Computed values

- SrRu2As2 (strontium ruthenium arsenide) [I4/mmm, tetragonal]: anisotropic Eliashberg theory in PBEsol Tc (aniso. Eliashberg) 0.8 K
- YCo2BeSi (yttrium cobalt beryllium silicide) [P4/mmm, tetragonal]: anisotropic Eliashberg theory in PBEsol Tc (aniso. Eliashberg) 0.0 K
- SrCd2 [P63/mmc]: anisotropic Eliashberg theory in PBEsol Tc (aniso. Eliashberg) 0.2 K
- La-Yb compound La3Yb [Pm-3m, cubic]: anisotropic Eliashberg theory in PBEsol Tc (aniso. Eliashberg) 4.3 K
- Li-Pd compound Li5Pd4 [P-3m1, trigonal]: anisotropic Eliashberg theory in PBEsol Tc (aniso. Eliashberg) 0.0 K
- Rh-Ag-Sn compound Rh2AgSn [Fm-3m, cubic]: anisotropic Eliashberg theory in PBEsol Tc (aniso. Eliashberg) 0.0 K
- Hg-Sn compound HgSn7 [P6/mmm, hexagonal]: anisotropic Eliashberg theory in PBEsol Tc (aniso. Eliashberg) 3.7 K
- La-Th-In compound La5ThIn2 [P4/mmm, tetragonal]: anisotropic Eliashberg theory in PBEsol Tc (aniso. Eliashberg) 8.7 K
- Th4C3P [Pm-3m, cubic]: anisotropic Eliashberg theory in PBEsol Tc (aniso. Eliashberg) 5.4 K
- NaBe2P2 (sodium beryllium phosphide) [P-3m1, trigonal]: anisotropic Eliashberg theory in PBEsol Tc (aniso. Eliashberg) 3.2 K
- Th2C2N [C2/m, monoclinic]: anisotropic Eliashberg theory in PBEsol Tc (aniso. Eliashberg) 0.9 K
- HfIrSi (hafnium iridium silicide) [Pnma, orthorhombic]: anisotropic Eliashberg theory in PBEsol Tc (aniso. Eliashberg) 4.3 K [experiment: superconducting temperature = 3.5 K (C37 (Co2Si type))]